Calculations on Ir7Sn (Fm-3m, no. 225) with MVS yield a density of states within about 0.2 eV of the Fermi energy of 0.647 states/eV per atom.
Calculations on Cs2PtF6 (Fm-3m, no. 225) (on the lattice of Cs2NiF6) with DFT-PBEsol yield a calculated bandgap energy of 2.7 eV.
Calculations on Ag2CdSnSTe3 (Cc, no. 9) with DFT-PBEsol yield a bulk modulus of 45 GPa.
Calculations on L12 MnPt3 (Pm-3m) with DFT-PBEsol yield a C12 of 201.0 GPa, a C44 of 130.5 GPa, a highest spin magnetic moment among all atomic sites of 3.683 μ_B, a Poisson's ratio (Voigt–Reuss–Hill average) of 0.317, a polycrystalline P-wave velocity of 4.617 km s⁻¹ and a polycrystalline transverse sound velocity of 2.389 km s⁻¹. Measurements on it find an ordered moment of 3.72 μB (for Mn, Mn site, incompletely ordered alloy, polarized neutron diffraction).
Calculations on La2Pd3ZnSb4 (P-4m2, no. 115) with MACE-MPA-0 (machine-learned potential) yield a lowest q = 0 optical phonon frequency ν_opt (minus sign if imaginary) of -51.86 1/cm.
With DFT-PBEsol, we obtain for Ir2PtAl3 (P4/mmm) a C33 of 266.0 GPa, a C44 of 108.0 GPa, a Poisson's ratio (Voigt–Reuss–Hill average) of 0.315, a polycrystalline P-wave velocity of 5.180 km s⁻¹, a polycrystalline transverse sound velocity of 2.695 km s⁻¹ and a Debye temperature derived from elastic moduli of 374.4 K.
With DFT-PBEsol, we obtain for keatite (SiO2) (+1.5% uniaxial strain along [001], other dimensions held) (remark: doubtful) a harmonic mean of the directional hole effective masses of 2.877 m₀.
Calculations on InGeP (P63mc, no. 186) (-4.5% biaxial strain in the (11-20) plane) with DFT-PBEsol yield a spectral reflectance at 589 nm of 70.20 %, an index of refraction n for 589 nm light of 3.163, an index of refraction n for 193 nm light of 0.584 and a k at 193 nm of 2.381.
With HSE06+D3(BJ), we obtain for Te2Se (P63mc, no. 186) (started as P63mc) a calculated smallest valence-to-conduction band gap at the same k-point of 0.868 eV.
With r2SCAN+rVV10, we obtain for IrNi3Au6Al2 (P3m1, no. 156) a formation energy of 0.0 eV per atom.
With DFT-HSE06, we obtain for KScC2O6 (R-3, no. 148) (on the lattice of KTlC2O6) an E_onset (α = 10 μm⁻¹) of 6.581 eV, a spectral reflectance at 589 nm of 5.437 %, an index of refraction n for 589 nm light of 1.608, a k at 589 nm of 0.000, an index of refraction n for 193 nm light of 2.006 and a k at 193 nm of 0.065.
With DFT-r2SCAN, we obtain for In2Ti2O7 (C2/m, no. 12) (-2% biaxial strain in the (001) plane) a calculated smallest valence-to-conduction band gap at the same k-point of 3.725 eV.
With SCAN+rVV10, we obtain for NbS2 (P-6m2, no. 187) (remark: doubtful: it includes the strain energy of another functional's geometry) a formation energy of -1.2 eV per atom. Experiment gives NbS2 (phase not stated) a formation enthalpy of -356 kJ/mol (298.15 K).
With DFT-HSE06, we obtain for Nb2Ru (P-3m1, no. 164) (remark: doubtful: it includes the strain energy of another functional's geometry) a formation energy of -0.4 eV per atom.
Calculations on MoAs2 (C2/m, no. 12) (+2% biaxial strain in the (010) plane, other dimensions held) with DFT-PBEsol yield a density of states within about 0.2 eV of the Fermi energy of 0.389 states/eV per atom, a strain energy of 15.61 meV/atom and a mean biaxial stress (tension positive) of 7.173 GPa.
With SevenNet-0 (machine-learned potential), we obtain for Ag2HgSiSe4 (I-42m, no. 121) a formation energy of -0.3 eV per atom.
Calculations on AuFeClBr3 (P1, no. 1) with MACE-MPA-0 (machine-learned potential) (remark: doubtful: it relaxed to a cell whose proportions differ from the given one's by over 8%) yield an atomic volume of 41 Å³/atom.
Calculations on CsCl-type PdAl with DFT (LDA) yield an atomic volume of 14 Å³/atom.
With EAM (force field), we obtain for Fe7Ni (Cmmm, no. 65) (+3.6% biaxial strain in the (001) plane) an atomic volume of 12 Å³/atom.
Calculations on Lu6Bi2O (Fm-3m, no. 225) with AM05 yield a density of states within about 0.2 eV of the Fermi energy of 1.115 states/eV per atom.
With PET-OMat-S (machine-learned potential), we obtain for HgTi2C (R-3m, no. 166) an atomic volume of 15 Å³/atom.
With PET-OMAD-S (machine-learned potential), we obtain for HfZrN2 (C2/m, no. 12) (-0.5% biaxial strain in the (001) plane) a strain energy of 0.825 meV/atom and a mean biaxial stress (tension positive) of -2.296 GPa.
With DFT-r2SCAN, we obtain for Cu3Sb (Pm-3m) a bulk modulus of 120 GPa.
With r2SCAN+SOC, we obtain for Hf4TaC5 (I4/m, no. 87) a formation energy of -1.1 eV per atom.